Computed values

CaMgF4 (P4/mmm)
functional: PET-OMAD-S (machine-learned potential)
CaF2–MgF2 mixing energy (Fm-3m endmembers as reference): 38.39 meV per atom